Relaxed structures from a DFT study of these cases:
- an O vacancy with added F near the interface of HfO2 on Si(001)
- an O vacancy near the interface of HfO2 on Si(001)

They can include metastable forms and reference structures, such as a clean host or a free molecule. Learned potentials proposed many of the starting structures, and made any amorphous part.

A periodic cell (FH4Hf39O89Si104, net moment 1 μB), relaxed in r2SCAN:
237
Lattice="10.8885 0 0 0 10.8885 0 -0.3885 -0.5417 31.6355" pbc="T T T"
O 1.326 9.34 0.147
O 1.205 4.142 0.246
Si 7.629 8.361 0.375
Si 0.164 10.478 0.412
Si 5.342 10.683 0.424
Si 2.413 3.063 0.541
Si 7.44 3.164 0.728
Si 5.829 4.963 0.72
Si -0.008 5.177 0.65
Si 2.384 8.21 0.691
Si 1.242 1.307 1.686
Si 9.319 9.466 1.685
Si 6.527 1.319 1.829
Si 9.308 4.012 1.916
Si 3.975 4.099 1.928
Si 6.694 6.781 1.897
Si 3.921 9.485 1.888
Si 1.139 6.735 1.976
Si 8.008 -0.032 3.108
Si 2.553 0.008 3.187
Si 10.728 2.595 3.15
Si 5.284 8.112 3.235
Si 10.623 8.143 3.203
Si 5.218 2.645 3.281
Si 2.589 5.433 3.28
Si 8.056 5.457 3.294
Si 9.354 1.292 4.544
Si 1.193 4.007 4.541
Si 1.155 9.513 4.528
Si 6.667 9.506 4.536
Si 3.877 1.308 4.638
Si 6.631 4.05 4.576
Si 3.914 6.794 4.635
Si 9.383 6.794 4.661
Si 5.294 -0.05 5.93
Si 10.699 -0.045 5.933
Si 8.009 2.678 5.914
Si 10.761 5.393 5.938
Si 2.521 8.16 5.93
Si 2.528 2.686 5.966
Si 5.275 5.405 5.962
Si 7.99 8.159 5.955
Si 1.163 1.321 7.304
Si 6.645 1.322 7.301
Si 3.906 4.047 7.328
Si 9.372 4.043 7.279
Si 1.207 6.766 7.32
Si 6.638 6.787 7.304
Si 3.913 9.493 7.287
Si 9.354 9.496 7.33
Si 2.554 -0.032 8.632
Si 8.021 5.422 8.625
Si 7.993 -0.031 8.687
Si 5.281 2.679 8.67
Si 10.714 2.695 8.661
Si 2.563 5.415 8.699
Si 5.259 8.128 8.655
Si 10.717 8.123 8.675
Si 3.889 1.316 10.021
Si 9.363 1.347 10.031
Si 1.183 4.041 10.048
Si 6.664 4.079 9.989
Si 9.362 6.75 10.04
Si 1.217 9.494 10.007
Si 6.603 9.487 10.034
Si 3.939 6.772 10.056
Si -0.127 -0.01 11.345
Si 5.23 -0.038 11.389
Si 2.547 2.673 11.402
Si 8.019 2.748 11.358
Si 5.312 5.392 11.387
Si 10.732 5.409 11.419
Si 2.568 8.143 11.382
Si 7.952 8.086 11.366
Si 6.578 1.428 12.639
Si 9.359 9.493 12.595
Si 3.946 4.022 12.735
Si 1.259 6.756 12.75
Si 1.197 1.322 12.803
Si 9.375 4.057 12.806
Si 6.633 6.726 12.814
Si 3.889 9.484 12.803
Si 7.995 0.049 13.796
Si 10.698 8.147 13.94
Si 5.269 2.688 14.137
Si 2.664 5.399 14.101
Si 5.23 8.08 14.144
Si 2.545 -0.028 14.193
Si -0.116 2.724 14.178
Si 8.004 5.37 14.204
Si 6.689 9.605 15.145
Si 9.237 1.321 15.301
Si 9.484 6.772 15.395
Si 1.116 9.423 15.417
Si 1.327 4.09 15.536
Si 3.96 1.301 15.582
Si 6.597 4.018 15.601
Si 3.936 6.714 15.643
Si 8.134 8.352 16.399
Si 10.336 -0.281 16.538
Si 1.994 7.627 16.634
Si 5.565 -0.009 16.735
Si 0.353 5.886 16.687
Si 7.68 2.291 16.773
Si 2.926 2.967 16.914
Si 5.155 5.194 17.092
O 9.191 9.491 17.209
O 7.017 7.644 17.321
O 6.635 1.111 17.351
O 4.052 4.012 17.625
O 10.611 0.428 18.023
H 8.38 2.846 17.962
H 2.175 8.08 18.035
O 5.018 9.892 17.972
O -0.023 5.445 18.212
O 2.394 2.349 18.359
O 5.758 5.755 18.528
Hf 5.976 8 18.973
Hf 9.225 10.229 19.283
O 7.701 8.994 19.405
Hf 0.985 1.399 19.453
O 3.908 7.893 19.572
O 1.677 10.31 19.576
Hf 3.686 9.989 19.673
O 10.588 2.866 19.797
O 8.084 0.903 19.873
Hf 10.104 4.889 19.922
O 8.562 6.168 19.852
O 4.287 1.065 19.989
O 5.942 3 20.053
Hf 3.91 3.165 20.156
O 10.09 8.762 20.344
Hf 6.8 4.971 20.402
O 2.443 4.569 20.465
O 8.486 3.787 20.601
O 5.478 9.744 20.623
O 6.485 7.136 20.717
O 10.466 0.393 20.769
Hf 6.243 0.905 20.762
O 4.786 5.057 21.026
O 2.028 1.971 21.131
Hf 3.339 6.642 21.122
Hf 8.334 7.853 21.146
Hf 9.201 2.039 21.322
O 0.319 5.295 21.533
Hf 0.852 9.608 21.473
O 1.514 7.664 21.578
O 2.984 10.043 21.643
O 7.608 9.9 21.9
O 7.326 1.938 22.169
O 3.951 2.909 22.249
Hf 1.639 3.88 22.217
O 4.422 7.662 22.33
O 9.146 6.412 22.431
O 6.896 4.977 22.461
O 5.233 0.488 22.637
O -0.195 2.783 22.573
Hf 3.206 0.839 22.691
Hf 5.676 9.131 22.74
O 3.021 5.447 22.916
O 10.254 8.81 22.938
Hf 0.167 6.805 23.011
O 1.113 -0.071 23.165
Hf 5.014 4.535 23.194
O 7.389 7.965 23.244
O 9.155 0.753 23.46
Hf 8.586 9.702 23.74
F 2.065 2.301 23.785
O 0.868 5.053 24.041
Hf 7.833 6.003 24.012
Hf 0.061 1.435 24.096
Hf 6.821 1.492 24.096
O 6 3.246 24.332
O 1.669 7.749 24.35
O 6.647 10.364 24.436
O 3.287 -0.176 24.5
O 5.722 5.995 24.507
O 4.938 8.611 24.749
Hf 2.636 5.993 24.949
O 9.954 6.67 24.851
O 3.664 4.223 25.077
O 8.559 4.424 25.208
Hf 1.678 9.569 25.31
O 0.268 2.856 25.499
O 5.172 1.365 25.621
O 8.842 9.62 25.724
O 0.7 0.391 25.759
O 8.02 1.528 25.776
Hf 10.535 4.813 25.764
O 7.66 7.056 25.825
Hf 4.795 10.3 25.894
Hf 5.681 7.277 26.088
Hf 4.399 3.007 26.43
O 1.43 5.672 26.544
O 3.679 6.832 26.484
Hf 9.417 7.772 26.588
O 0.352 8.721 26.72
O 3.062 9.498 26.786
Hf 7.827 3.291 26.867
O 5.97 4.186 26.885
O 6.223 9.204 27.047
Hf 8.022 -0.136 27.338
O 2.52 2.695 27.341
O 9.816 3.396 27.338
Hf 0.502 1.832 27.353
O 9.905 5.997 27.513
O 9.835 0.509 27.865
O 4.504 0.32 27.95
O 7.114 1.698 28.037
Hf 2.382 6.683 28.135
O 6.138 6.732 28.098
O 8.918 8.91 28.227
O 1.45 0.228 28.526
O 7.855 4.32 28.741
O 3.706 5.276 28.664
Hf -0.061 9.735 28.713
O 4.753 2.947 28.754
Hf 3.134 9.942 28.84
Hf 5.882 4.891 28.886
Hf 10.124 4.632 29.027
O 1.639 8.476 28.994
O 0.549 2.973 29.084
O 6.931 -0.458 29.195
Hf 2.523 3.618 29.167
O 1.232 5.373 29.175
O 4.337 8.382 29.189
Hf 6.333 8.466 29.193
Hf 5.65 1.164 29.296
O 7.47 7.336 30.475
O 10.228 10.266 30.524
O 4.402 -0.086 30.617
O 2.795 2.416 30.736
O 5.375 4.857 30.791
H 7.239 2.287 30.872
O 9.795 5.123 30.909
H 2.648 6.994 31.166
O 6.061 8.987 31.544

A periodic cell (FH4Hf39O89Si104, charge +1), relaxed in r2SCAN:
237
Lattice="10.8885 0 0 0 10.8885 0 -0.3885 -0.5417 31.6355" pbc="T T T"
O 1.324 9.339 0.147
O 1.206 4.138 0.246
Si 7.632 8.357 0.371
Si 0.163 10.477 0.409
Si 5.346 10.68 0.42
Si 2.415 3.06 0.533
Si -0.006 5.174 0.646
Si 7.444 3.163 0.719
Si 5.83 4.959 0.716
Si 2.385 8.207 0.68
Si 1.244 1.305 1.678
Si 9.32 9.463 1.679
Si 6.531 1.317 1.82
Si 9.309 4.008 1.908
Si 3.976 4.095 1.921
Si 6.696 6.778 1.89
Si 3.922 9.481 1.878
Si 1.142 6.733 1.967
Si 8.01 -0.034 3.097
Si 10.729 2.592 3.14
Si 2.554 0.004 3.175
Si 5.284 8.109 3.224
Si 10.625 8.14 3.192
Si 5.22 2.642 3.27
Si 2.59 5.43 3.27
Si 8.057 5.454 3.284
Si 9.354 1.289 4.531
Si 1.193 4.004 4.527
Si 1.156 9.51 4.513
Si 6.667 9.504 4.522
Si 3.879 1.304 4.624
Si 6.632 4.047 4.563
Si 3.915 6.792 4.622
Si 9.384 6.791 4.647
Si 5.295 -0.053 5.916
Si 10.7 -0.049 5.918
Si 2.529 2.684 5.949
Si 8.008 2.676 5.899
Si 5.275 5.401 5.947
Si 10.761 5.389 5.924
Si 2.52 8.158 5.916
Si 7.99 8.156 5.939
Si 1.164 1.32 7.285
Si 6.645 1.32 7.285
Si 3.905 4.044 7.31
Si 9.37 4.041 7.262
Si 1.206 6.764 7.304
Si 6.637 6.784 7.286
Si 3.912 9.491 7.27
Si 9.354 9.493 7.312
Si 2.554 -0.032 8.618
Si 10.714 2.693 8.644
Si 8.018 5.418 8.611
Si 5.258 8.126 8.639
Si 7.994 -0.035 8.672
Si 5.28 2.677 8.656
Si 2.562 5.411 8.684
Si 10.715 8.121 8.66
Si 3.889 1.315 10.007
Si 9.365 1.345 10.013
Si 1.182 4.038 10.032
Si 6.662 4.075 9.976
Si 9.358 6.747 10.021
Si 3.938 6.77 10.037
Si 1.217 9.493 9.989
Si 6.603 9.483 10.017
Si -0.126 -0.011 11.336
Si 8.021 2.744 11.348
Si 5.231 -0.042 11.379
Si 2.546 2.672 11.394
Si 5.309 5.391 11.378
Si 10.726 5.404 11.405
Si 2.568 8.144 11.369
Si 7.948 8.083 11.357
Si 6.583 1.422 12.631
Si 9.357 9.492 12.582
Si 3.939 4.028 12.728
Si 1.247 6.763 12.729
Si 1.197 1.321 12.795
Si 9.37 4.054 12.797
Si 6.628 6.724 12.806
Si 3.888 9.481 12.793
Si 7.995 0.043 13.811
Si 10.694 8.15 13.952
Si 5.27 2.691 14.139
Si 2.651 5.405 14.106
Si 5.227 8.08 14.145
Si 2.547 -0.031 14.195
Si -0.12 2.722 14.176
Si 8 5.366 14.205
Si 6.691 9.592 15.155
Si 9.245 1.317 15.31
Si 9.476 6.766 15.403
Si 1.124 9.42 15.428
Si 1.318 4.082 15.536
Si 3.96 1.302 15.58
Si 6.599 4.019 15.609
Si 3.929 6.722 15.646
Si 8.13 8.343 16.43
Si 10.339 -0.285 16.566
Si 5.561 -0.013 16.749
Si 0.345 5.873 16.708
Si 1.989 7.623 16.66
Si 7.684 2.29 16.792
Si 2.921 2.96 16.924
Si 5.149 5.198 17.106
O 9.192 9.485 17.216
O 6.638 1.106 17.348
O 6.998 7.643 17.329
O 4.043 4.016 17.605
O 10.604 0.428 18.038
H 8.381 2.839 17.983
O 5.008 9.893 17.974
H 2.153 8.059 18.067
O -0.021 5.439 18.227
O 2.385 2.338 18.355
O 5.744 5.755 18.537
Hf 5.971 7.998 19.004
Hf 9.224 10.228 19.309
O 7.706 8.987 19.407
Hf 0.988 1.402 19.479
O 3.904 7.89 19.575
O 1.674 10.307 19.581
Hf 3.682 9.989 19.691
O 10.584 2.863 19.805
O 8.084 0.905 19.881
Hf 10.1 4.884 19.947
O 8.558 6.16 19.852
O 4.295 1.06 19.99
O 5.95 2.998 20.056
Hf 3.92 3.161 20.199
Hf 6.804 4.961 20.426
O 10.094 8.756 20.353
O 2.449 4.563 20.477
O 8.491 3.783 20.63
O 5.484 9.731 20.622
O 6.488 7.13 20.732
O 10.467 0.39 20.782
Hf 6.245 0.892 20.775
O 4.791 5.049 21.043
O 2.037 1.971 21.142
Hf 3.338 6.637 21.136
Hf 8.339 7.85 21.16
Hf 9.2 2.031 21.348
O 0.325 5.295 21.543
Hf 0.854 9.603 21.487
O 1.519 7.661 21.586
O 2.985 10.039 21.651
O 7.617 9.896 21.897
O 7.319 1.933 22.181
Hf 1.637 3.882 22.235
O 3.967 2.896 22.269
O 4.423 7.661 22.336
O 9.151 6.406 22.432
O 6.901 4.969 22.476
O 5.232 0.468 22.642
O -0.191 2.784 22.582
Hf 3.207 0.829 22.714
Hf 5.682 9.124 22.754
O 3.025 5.444 22.925
O 10.259 8.809 22.943
Hf 0.17 6.805 23.023
O 1.118 -0.068 23.169
Hf 5.019 4.534 23.216
O 7.399 7.965 23.248
O 9.161 0.755 23.453
Hf 8.591 9.705 23.748
F 2.067 2.302 23.794
O 0.871 5.051 24.048
Hf 7.841 6.002 24.024
Hf 0.065 1.434 24.108
Hf 6.822 1.491 24.113
O 6.004 3.247 24.355
O 1.67 7.748 24.357
O 6.659 10.361 24.439
O 3.286 -0.179 24.513
O 5.73 5.998 24.513
O 4.944 8.612 24.753
O 9.955 6.669 24.855
Hf 2.639 5.994 24.961
O 3.67 4.225 25.083
O 8.565 4.424 25.213
Hf 1.678 9.563 25.326
O 0.274 2.856 25.507
O 5.176 1.358 25.624
O 8.853 9.621 25.728
O 0.7 0.387 25.766
O 8.032 1.528 25.777
Hf 10.54 4.812 25.772
O 7.665 7.058 25.83
Hf 4.796 10.297 25.906
Hf 5.686 7.277 26.096
Hf 4.409 3.006 26.434
O 3.684 6.835 26.489
O 1.434 5.673 26.551
Hf 9.419 7.771 26.597
O 0.357 8.715 26.732
O 3.065 9.493 26.796
Hf 7.832 3.292 26.874
O 5.976 4.19 26.89
O 6.227 9.203 27.05
Hf 8.028 -0.135 27.343
O 2.527 2.695 27.342
O 9.821 3.397 27.344
Hf 0.508 1.832 27.362
O 9.908 5.996 27.517
O 9.839 0.511 27.872
O 4.506 0.319 27.953
O 7.114 1.697 28.033
Hf 2.386 6.687 28.144
O 6.144 6.733 28.1
O 8.919 8.911 28.232
O 1.453 0.228 28.531
O 7.859 4.318 28.746
O 3.712 5.279 28.666
Hf -0.057 9.735 28.718
O 4.758 2.949 28.754
Hf 5.888 4.894 28.888
Hf 3.137 9.942 28.851
Hf 10.131 4.633 29.031
O 1.643 8.479 29.006
O 0.557 2.975 29.089
O 6.935 -0.456 29.199
Hf 2.532 3.621 29.165
O 1.238 5.375 29.182
O 4.342 8.381 29.193
Hf 6.338 8.468 29.193
Hf 5.653 1.165 29.296
O 7.473 7.331 30.473
O 10.224 10.27 30.526
O 4.403 -0.086 30.619
O 2.801 2.414 30.734
O 5.37 4.857 30.791
H 7.249 2.286 30.866
O 9.794 5.126 30.911
H 2.65 6.992 31.155
O 6.066 8.985 31.546

A periodic cell (FH4Hf39O89Si104, charge +1), relaxed in HSE06:
237
Lattice="10.8885 0 0 0 10.8885 0 -0.3885 -0.5417 31.6355" pbc="T T T"
O 1.327 9.353 0.174
O 1.195 4.139 0.279
Si 7.63 8.378 0.391
Si 0.166 10.489 0.42
Si 5.35 10.696 0.435
Si 2.409 3.071 0.555
Si 5.832 4.968 0.734
Si 10.878 5.182 0.659
Si 2.382 8.222 0.71
Si 7.441 3.176 0.759
Si 1.239 1.316 1.696
Si 9.321 9.479 1.693
Si 6.527 1.327 1.847
Si 9.307 4.025 1.93
Si 3.975 4.106 1.936
Si 6.691 6.793 1.902
Si 3.922 9.499 1.896
Si 1.135 6.742 1.982
Si 8.01 -0.023 3.113
Si 2.551 0.018 3.19
Si 10.726 2.604 3.154
Si 5.281 8.122 3.237
Si 10.619 8.151 3.203
Si 5.213 2.653 3.285
Si 2.587 5.441 3.281
Si 8.052 5.47 3.295
Si 9.351 1.302 4.542
Si 1.191 4.015 4.536
Si 1.152 9.52 4.52
Si 6.665 9.514 4.531
Si 3.874 1.317 4.637
Si 6.628 4.06 4.569
Si 3.911 6.804 4.63
Si 9.379 6.804 4.658
Si 5.292 -0.043 5.92
Si 10.696 -0.039 5.923
Si 8.003 2.688 5.903
Si 10.758 5.4 5.928
Si 2.515 8.169 5.92
Si 7.985 8.168 5.947
Si 2.524 2.696 5.958
Si 5.27 5.412 5.95
Si 1.159 1.329 7.288
Si 6.64 1.331 7.286
Si 3.902 4.055 7.313
Si 9.366 4.051 7.262
Si 1.202 6.774 7.305
Si 6.631 6.793 7.287
Si 3.908 9.5 7.27
Si 9.35 9.503 7.315
Si 2.549 -0.024 8.614
Si 10.708 2.702 8.641
Si 8.013 5.427 8.607
Si 5.252 8.134 8.636
Si 7.989 -0.024 8.67
Si 5.276 2.686 8.654
Si 2.557 5.421 8.682
Si 10.711 8.129 8.658
Si 3.885 1.321 10
Si 9.36 1.354 10.008
Si 1.177 4.045 10.025
Si 6.658 4.083 9.969
Si 3.933 6.779 10.032
Si 9.353 6.755 10.014
Si 1.212 9.501 9.982
Si 6.597 9.492 10.009
Si -0.131 -0.004 11.326
Si 8.016 2.753 11.339
Si 7.942 8.089 11.344
Si 5.225 -0.036 11.37
Si 2.539 2.676 11.38
Si 5.304 5.398 11.367
Si 10.72 5.41 11.395
Si 2.563 8.152 11.359
Si 6.578 1.43 12.616
Si 9.35 9.497 12.566
Si 3.932 4.032 12.709
Si 1.242 6.769 12.715
Si 1.192 1.327 12.781
Si 9.366 4.06 12.785
Si 6.623 6.731 12.79
Si 3.882 9.489 12.78
Si 7.988 0.046 13.791
Si 10.687 8.155 13.933
Si 5.263 2.698 14.118
Si 2.645 5.407 14.083
Si 5.221 8.085 14.126
Si 2.54 -0.025 14.179
Si -0.125 2.727 14.159
Si 7.995 5.375 14.186
Si 6.683 9.598 15.137
Si 9.242 1.317 15.286
Si 9.469 6.776 15.383
Si 1.116 9.422 15.406
Si 1.314 4.088 15.513
Si 3.955 1.31 15.556
Si 6.591 4.027 15.582
Si 3.924 6.72 15.615
Si 8.124 8.355 16.412
Si 10.333 -0.283 16.55
Si 1.985 7.62 16.626
Si 5.552 -0.005 16.728
Si 0.336 5.876 16.683
Si 7.677 2.294 16.752
Si 2.917 2.968 16.901
Si 5.145 5.204 17.083
O 9.185 9.494 17.201
O 6.631 1.116 17.307
O 6.995 7.667 17.317
O 4.037 4.025 17.569
H 8.374 2.833 17.945
O 10.606 0.424 18.023
H 2.17 8.049 18.031
O 5.002 9.916 17.963
O -0.037 5.444 18.199
O 2.38 2.343 18.326
O 5.739 5.761 18.513
Hf 5.973 8.008 18.995
Hf 9.225 10.232 19.298
O 7.712 8.985 19.407
Hf 0.994 1.409 19.462
O 3.907 7.906 19.57
O 1.681 10.321 19.574
Hf 3.689 10.002 19.691
O 10.589 2.869 19.797
O 8.083 0.901 19.881
Hf 10.104 4.889 19.928
O 8.564 6.162 19.861
O 4.296 1.072 20.004
O 5.946 3.004 20.074
Hf 3.921 3.171 20.215
Hf 6.806 4.968 20.429
O 10.09 8.77 20.356
O 2.455 4.58 20.482
O 8.495 3.787 20.608
O 5.49 9.744 20.615
O 6.491 7.127 20.713
O 10.471 0.401 20.761
Hf 6.246 0.901 20.781
O 4.794 5.056 21.046
O 2.044 1.993 21.125
Hf 3.344 6.649 21.137
Hf 8.336 7.854 21.156
Hf 9.205 2.039 21.331
O 0.319 5.301 21.535
Hf 0.853 9.612 21.479
O 1.519 7.67 21.585
O 2.982 10.05 21.642
O 7.615 9.892 21.904
O 7.334 1.928 22.183
Hf 1.632 3.896 22.231
O 3.96 2.909 22.274
O 4.429 7.673 22.331
O 9.153 6.424 22.439
O 6.904 4.977 22.475
O 5.233 0.476 22.642
O -0.191 2.785 22.574
Hf 3.203 0.835 22.706
Hf 5.685 9.133 22.759
O 3.028 5.457 22.924
O 10.268 8.82 22.945
Hf 0.169 6.816 23.022
O 1.126 -0.049 23.151
Hf 5.021 4.545 23.219
O 7.399 7.968 23.247
O 9.171 0.751 23.462
Hf 8.592 9.707 23.748
F 2.066 2.31 23.784
O 0.874 5.063 24.045
Hf 7.845 6.008 24.028
Hf 0.069 1.44 24.101
Hf 6.817 1.496 24.113
O 5.996 3.248 24.351
O 1.668 7.753 24.361
O 6.661 10.366 24.434
O 3.291 -0.185 24.505
O 5.742 6 24.518
O 4.956 8.614 24.759
O 9.956 6.668 24.857
Hf 2.636 6 24.958
O 3.678 4.24 25.081
O 8.57 4.427 25.221
Hf 1.683 9.568 25.329
O 0.273 2.856 25.507
O 5.17 1.361 25.627
O 8.85 9.616 25.729
O 0.708 0.393 25.755
O 8.018 1.529 25.782
Hf 10.541 4.813 25.773
O 7.67 7.061 25.833
Hf 4.8 10.298 25.904
Hf 5.693 7.278 26.104
Hf 4.409 3.014 26.43
O 1.439 5.676 26.549
O 3.684 6.838 26.488
Hf 9.427 7.773 26.596
O 0.358 8.726 26.732
O 3.072 9.502 26.793
Hf 7.84 3.291 26.884
O 5.981 4.177 26.902
O 6.227 9.198 27.052
Hf 8.04 -0.136 27.347
O 2.535 2.698 27.344
O 9.831 3.403 27.346
Hf 0.517 1.832 27.358
O 9.919 5.997 27.517
O 9.853 0.509 27.869
O 4.521 0.31 27.958
O 7.136 1.694 28.049
Hf 2.391 6.677 28.141
O 6.144 6.73 28.112
O 8.935 8.916 28.229
O 1.461 0.225 28.527
O 7.864 4.318 28.745
O 3.717 5.27 28.667
Hf -0.048 9.738 28.72
O 4.763 2.94 28.762
Hf 3.146 9.941 28.844
Hf 5.888 4.885 28.897
Hf 10.139 4.633 29.033
O 1.655 8.475 28.995
O 0.566 2.977 29.081
O 6.944 -0.462 29.194
Hf 2.537 3.616 29.172
O 1.249 5.367 29.183
O 4.351 8.393 29.205
Hf 6.341 8.468 29.199
Hf 5.667 1.158 29.295
O 7.47 7.354 30.496
O 10.242 10.272 30.533
O 4.423 -0.07 30.631
O 2.787 2.429 30.756
O 5.384 4.84 30.803
H 7.249 2.296 30.908
O 9.806 5.12 30.914
H 2.648 7.009 31.188
O 6.069 9.004 31.571
